magnesium tin antimonide (Mg4SnSb) (space group P4/mmm), neutral C interstitial defect, 48-atom supercell | MS-PBEl | density of states within about 0.4 eV of the Fermi energy: 0.334 states/eV per atom
VCo3 (space group Pm-3m), Ru substituting for V, 1 in 8 | HSE | substitution energy: 3.06 eV
Nb4ZnC2P (space group P-6m2), neutral Nb-on-Zn antisite, 32-atom cell | GGA-PBEsol | density of states within about 0.4 eV of the Fermi energy: 0.388 states/eV per atom
Cd4HgS2Se3 (space group Cm) | r²SCAN | theoretical band gap: 0.78 eV
intermetallic Sc4PtZn2Ga (space group R-3m) | r²SCAN | unit-cell edge length a: 4.692 Å | lattice parameter c: 22.90 Å
(100)-oriented Ag2CuSbSe4 surface (space group I-42m), 5.7 Å slab | HISS (remark: doubtful: it includes the strain energy of another functional's geometry) | γ_surf: 0.52 J m⁻²
intermetallic AuAg8, film with its surfaces parallel to the (110) planes, slab thickness ca. 12 Å, Miller indices {100} in the underlying cubic lattice, Cu substitution at the outermost Ag positions | HSE | theoretical band gap: 0.00 eV
barium nickel silicide (BaNi2Si) (space group R-3m), (11-20)-oriented surface, 12.0 Å slab | GGA-PBEsol | density of states within about 0.2 eV of the Fermi energy: 0.641 states/eV per atom
intermetallic LiBaBi (space group P63/mmc) | HISS | theoretical max. energy gap near EF: 1.309 eV | theoretical occupied-unoccupied gap: 1.309 eV
(010)-oriented ordered In0.8Ga0.2P0.2Sb0.8 surface (space group Cm), 4.5 Å slab | HISS | theoretical minimum direct band gap: 2.128 eV
FePtPd2Ni4 (space group Pmmm), neutral Pt-on-Pd antisite, 32-atom cell | GGA-PBEsol | density of states within about 0.4 eV of the Fermi energy: 1.210 states/eV per atom | electron spin polarization in an energy window around EF: -39.90 % | net spin magnetic moment per cell: 25.59 Bohr magnetons | largest local spin magnetic moment μ_spin: 3.010 Bohr magnetons
PbSnTe2 (space group R3m), (11-20) surface, 8.8 Å film | HSE | theoretical minimum direct band gap: 1.314 eV
(110)-oriented ordered In0.5Al0.5S surface (space group C2/m), 15.2 Å slab | GGA-PBEsol | EA: 4.54 eV
Ta4CuTe4Se4 (space group I-4m2), neutral B interstitial defect, 26-atom supercell | AM05 | density of states within about 0.4 eV of the Fermi energy: 0.409 states/eV per atom
FeCo3 (space group R-3m), (11-20) surface, 4.9 Å film | HISS | density of states within about 0.2 eV of the Fermi energy: 0.134 states/eV per atom | electron spin polarization in an energy window around EF: 97.16 % | largest local spin magnetic moment μ_spin: 3.383 Bohr magnetons
(101)-oriented intermetallic Pd5Ni surface (space group P4/mmm), 7.9 Å slab | HISS | density of states within about 0.2 eV of the Fermi energy: 0.272 states/eV per atom | electron spin polarization in an energy window around EF: -31.89 % | largest local spin magnetic moment μ_spin: 1.545 Bohr magnetons
(010)-oriented intermetallic Ag2Al surface (space group Cm), 4.4 Å slab | EAM (force field) | γ_surf: 1.16 J m⁻²
FrCrSe2 (space group R3m), (11-20) surface, 7.7 Å film | r²SCAN+SOC | magnetic moment per atom: 0.75 μ_B/atom
Na2ScSbSe2S2 (space group P2/m) | GGA-PBEsol | average distance between Se and its 6 nearest neighbours: 2.829 Å | average distance between S and its 6 nearest neighbours: 2.835 Å
cerium silicide (Ce2Si7) (space group Cmmm), Sn atom occupying a Si lattice site (4-fold site), 1-in-28 replacement | BEEF-vdW (remark: doubtful: it includes the strain energy of another functional's geometry) | substitution energy: 0.92 eV
lanthanum gold sulfide (LaAuS2) (space group Pbcm), P atom occupying a S lattice site (5-fold site), 1-in-16 replacement | TM | net spin magnetic moment per cell: 0.997 Bohr magnetons | largest local spin magnetic moment μ_spin: 0.152 Bohr magnetons
nickel boride (NiB4) (space group R-3m) | GGA-PBEsol | bulk modulus K: 262 GPa
K2Pb2AsSb (space group P3m1), (11-20) surface, 6.6 Å film | DFT-LDA (remark: doubtful: it includes the strain energy of another functional's geometry) | γ_surf: 0.41 J m⁻²
ordered Hf0.25Zr0.75SSe (space group P3m1), neutral vacant Se site (next to 1 Hf and 2 Zr), 36-atom supercell | r²SCAN+D3(BJ) | mean outward relaxation of the nearest neighbours around the defect: 0.351 Å | maximum change in position of a host atom: 0.356 Å